First-principles data

crystal	case	theory	remark	closest Cu···Cu contact within the cluster [Å]	minimum distance to surface H atoms [Å]	net Hirshfeld spin moment of the cluster [Bohr magnetons]	cluster adhesion energy referenced to the unrelaxed gas-phase cluster in its supported shape (positive means bound) [eV]
Cu3/(OH + H)/Si(100)-(2×1) (one pair on each dimer, all OH on the same side of the row)	lowest flat-lying form	r2SCAN+rVV10	an atom lies within the surface; the flat form isn't level	2.34	1.75	0.0	4.17